Calculated properties

MoO2Cl2 adsorbed on bare Ru(0001), coverage 0.99 per nm², intact
functional: r2SCAN+rVV10
remark: this method missed its lab check; partly dissociated, with a bond stretched by over 18%; at best metastable, as a reacted form is lower in r2SCAN+rVV10
adsorption energy, negative when adsorption is favourable: -3.69 eV

iPrOH adsorbed on bare monoclinic WO3(001), coverage 0.92 × 10¹⁴ cm⁻², molecular state
functional: RPBE-D3//r2SCAN+rVV10
remark: distant slab atoms move, so it may depend on the cell's size
adsorption energy, negative when adsorption is favourable: -1.03 eV